Simulation summary

We ran RPBE//rev-vdW-DF2 on adsorbed SiI4 on Si-terminated Mo3Si(110) (remark: the same calculation in rev-vdW-DF2 missed its lab check on binding energies; some starts fell apart, so it may be short-lived) and found that its Gibbs adsorption energy within the harmonic approximation at 200 °C and 10 Pa is 0.43 eV, its Gibbs adsorption energy within the harmonic approximation at 300 °C and 10 Pa is 0.70 eV and its Gibbs adsorption energy within the harmonic approximation at 400 °C and 10 Pa is 0.96 eV.
We ran optB88-vdW//rev-vdW-DF2 on MoI4 on Si-terminated tetragonal MoSi2(112) (remark: the same calculation in rev-vdW-DF2 missed its lab check on binding energies; some starts fell apart, so it may be short-lived) and found that its Gibbs adsorption energy within the harmonic approximation at 200 °C and 10 Pa is -1.92 eV, its Gibbs adsorption energy within the harmonic approximation at 300 °C and 10 Pa is -1.63 eV and its Gibbs adsorption energy within the harmonic approximation at 400 °C and 10 Pa is -1.34 eV.